C4H5EuN2O7S (P21/c, no. 14) by r2SCAN+rVV10 => plasma frequency 0.26 eV, rms Fermi velocity 0.50 ×10⁵ m/s, resistivity times mean free path 531 ×10⁻¹⁶ Ω m², lowest plasma frequency 0.05 eV, highest plasma frequency 0.38 eV, resistivity times mean free path along best axis 277 ×10⁻¹⁶ Ω m²
Y2CoCu (Amm2) by r²SCAN => absorption of a small sphere in water (400 to 700 nm) 20 μm²/μm³, absorption of a small sphere in water (700 to 1350 nm) 5.8 μm²/μm³
Rb3KCu2Sb2 (Pm, no. 6) by r2SCAN+rVV10 => distance to the next valence band 0.32 eV
Ba4Mn3O10 (Cmce, no. 64) by r2SCAN+U => hole mass (along a) 3.6 m_e, hole mass (along c) 34 m_e, hole mass (along b) 34 m_e
YCuS2 (P21/c, no. 14) by r²SCAN => electron effective mass 0.50 electron masses
SrZr3N4 (P63/mmc, no. 194) by r²SCAN => plasma frequency 4.32 eV, rms Fermi velocity 6.45 ×10⁵ m/s, resistivity times mean free path 17.8 ×10⁻¹⁶ Ω m², lowest plasma frequency 3.57 eV, highest plasma frequency 4.66 eV, resistivity times mean free path along best axis 15.1 ×10⁻¹⁶ Ω m²
La2Au3Sb (Fmmm) by r²SCAN => elastic constant (C44) 32.6 GPa, elastic constant (C55) 28.7 GPa, elastic constant (C66) 24.3 GPa
Ag(NH3)2F·2NH3 (Pnna) by r2SCAN+rVV10 => electron effective mass 0.71 electron masses